Calculated properties

| Crystal | Case | Method | Remark | Result |
|---|---|---|---|---|
| InGaZnO₄ in the amorphous state | O atom (bonded to 1 In, 1 Ga and 2 Zn; to 2 In, 1 Ga and 1 Zn without the defect; 2.69 Å from the defect) at interstitial H (charge -1; as a hydroxyl; nearest metals Zn at 2.4 Å, Ga at 2.7 Å, In at 2.8 Å, In at 2.9 Å and Zn at 3.3 Å) | DFT-r2SCAN | not checked against measurements; a learned potential made the glass; metals trap two of the electrons, and in HSE06 such forms are almost never as stable as charge +1; includes a lasting rearrangement of the glass; without the cell's charged background, about 0.2 eV higher per unit of positive charge; with the core hole its sign may differ | O 1s binding energy shift in the initial-state approximation, relative to the O mean in the pristine film -0.03 eV; O 1s BE shift (initial state only, same atom, defective minus pristine) -0.07 eV |
| α-quartz silicon dioxide | Y atom occupying a Si lattice site, under the most favourable growth conditions for the dopant, Δμ_Y = -8.58 eV and Δμ_Si = -6.86 eV relative to the elemental phases | r2SCAN with HSE06 band edges | not converged with the cell's size; not checked against measurements | formation energy (charge +1, Fermi level at VBM) 3.18 eV; formation energy (charge -1, Fermi level at VBM) 6.49 eV; formation energy for EF in the middle of the band gap 2.59 eV |